Calculated properties

Ba$_4$Cl$_3$FAt$_4$ in I$\bar{4}$2m | rVV10 | wavenumber of the lowest-lying optical phonon at the Brillouin zone centre (negative if imaginary): 29.32 cm-1
Cs2InBiCl6 in Fm-3m | HSE06 | wavenumber of the lowest-lying optical phonon at the Brillouin zone centre (negative if imaginary): -40.57 cm-1
ordered AlP$_{0.2}$As$_{0.6}$Sb$_{0.2}$ in R3m | r2SCAN | wavenumber of the lowest-lying optical phonon at the Brillouin zone centre (negative if imaginary): 48.27 cm-1 | lattice thermal conductivity at 300 K, averaged over x, y and z: 38.19 W m-1 K-1 | κ$_{lat}$ ⊥ c at 300 K: 46.11 W m-1 K-1 | mean κ$_{lat}$ of the monoisotopic crystal at T = 300 K: 38.50 W m-1 K-1
SrSn$_5$ in P6/mmm, on the lattice of SrIn5 | PBEsol | wavenumber of the lowest-lying optical phonon at the Brillouin zone centre (negative if imaginary): 15.77 cm-1
HfPdAgSn in F$\bar{4}$3m | PET-OMat-S (machine-learned potential) | wavenumber of the lowest-lying optical phonon at the Brillouin zone centre (negative if imaginary): 92.06 cm-1
GaAlN2 in R-3m, at 1.5 GPa | PBEsol | wavenumber of the lowest-lying optical phonon at the Brillouin zone centre (negative if imaginary): 198.9 cm-1
Mg3PCl3 in Pm-3m | LDA | wavenumber of the lowest-lying optical phonon at the Brillouin zone centre (negative if imaginary): 86.45 cm-1
In2Ga2As3Sb in P3m1, -1% biaxial strain in the (0001) plane | r2SCAN | wavenumber of the lowest-lying optical phonon at the Brillouin zone centre (negative if imaginary): 30.02 cm-1
Rh2Ni2Mg3In in Fmmm | HSE06 | wavenumber of the lowest-lying optical phonon at the Brillouin zone centre (negative if imaginary): 85.23 cm-1
CsK$_2$BiF$_6$ in R3, at 6 GPa | r2SCAN | wavenumber of the lowest-lying optical phonon at the Brillouin zone centre (negative if imaginary): 77.37 cm-1 | average ε$_∞$: 2.401 | static refractive index n(0) averaged over directions: 1.549 | birefringence Δn (n$_e$ − n$_o$): -0.021
ordered Ga$_{0.6}$Al$_{0.4}$P$_{0.2}$As$_{0.8}$ in R3m, -2.4% uniaxial strain along [11-20], other dimensions held | HSE06 | wavenumber of the lowest-lying optical phonon at the Brillouin zone centre (negative if imaginary): 48.44 cm-1
RuAl$_2$ in I4/mmm, -1.5% uniaxial strain along [110] | r2SCAN | wavenumber of the lowest-lying optical phonon at the Brillouin zone centre (negative if imaginary): 259.6 cm-1
MoRuGe in P-6m2 | HSE06 | wavenumber of the lowest-lying optical phonon at the Brillouin zone centre (negative if imaginary): 105.8 cm-1
Mg$_2$In$_2$S$_2$Se$_3$ in P$\bar{3}$m1 | r2SCAN+D3(BJ) | wavenumber of the lowest-lying optical phonon at the Brillouin zone centre (negative if imaginary): 25.39 cm-1
LaIr$_2$B$_2$N in I4/mmm, +0.8% uniaxial strain along [001] | SevenNet-0 (machine-learned potential) | wavenumber of the lowest-lying optical phonon at the Brillouin zone centre (negative if imaginary): 66.76 cm-1
Be$_3$HgTe$_4$ in P$\bar{4}$3m | PBEsol | wavenumber of the lowest-lying optical phonon at the Brillouin zone centre (negative if imaginary): 50.38 cm-1 | birefringence Δn (n$_e$ − n$_o$): 0.000
BaBi in P$\bar{6}$m2 | PET-OMAD-S (machine-learned potential) | wavenumber of the lowest-lying optical phonon at the Brillouin zone centre (negative if imaginary): 52.86 cm-1
Na2Rh in Fm-3m, at 4 GPa | PBEsol | wavenumber of the lowest-lying optical phonon at the Brillouin zone centre (negative if imaginary): 185.4 cm-1
Ag2InAlTe4 in I-4 | PET-OMat-S+D3(BJ) (machine-learned potential) | wavenumber of the lowest-lying optical phonon at the Brillouin zone centre (negative if imaginary): 22.11 cm-1 | lattice thermal conductivity at 300 K, averaged over x, y and z: 1.092 W m-1 K-1 | κ$_{lat}$ ⊥ c at 300 K: 1.150 W m-1 K-1 | c-axis lattice thermal conductivity at 300 K: 0.977 W m-1 K-1 | mean κ$_{lat}$ of the monoisotopic crystal at T = 300 K: 1.095 W m-1 K-1
chalcostibite copper antimony disulphide in Pnma, -2.4% uniaxial strain along [010], other dimensions held | MACE-MPA-0 (machine-learned potential) | wavenumber of the lowest-lying optical phonon at the Brillouin zone centre (negative if imaginary): 30.44 cm-1
Ir$_4$N in Pm$\bar{3}$m, on the lattice of Co4N | PBEsol | wavenumber of the lowest-lying optical phonon at the Brillouin zone centre (negative if imaginary): -170.7 cm-1
Ti$_2$NbRuAl$_4$ in Pmmm | SevenNet-0 (machine-learned potential) (remark: doubtful: it relaxed to a cell whose proportions differ from the given one's by over 8%) | wavenumber of the lowest-lying optical phonon at the Brillouin zone centre (negative if imaginary): 72.86 cm-1
α-strontium metasilicate, +2.4% biaxial strain in the (001) plane | r2SCAN | wavenumber of the lowest-lying optical phonon at the Brillouin zone centre (negative if imaginary): 84.80 cm-1 | average ε$_∞$: 2.605 | static refractive index n(0) averaged over directions: 1.614 [expt.: unstrained SrSiO3 (C2/c): refractive index = 1.637 (at 589 nm, greatest principal value)]
TiIrGe in P-6m2 | PBEsol | wavenumber of the lowest-lying optical phonon at the Brillouin zone centre (negative if imaginary): 108.0 cm-1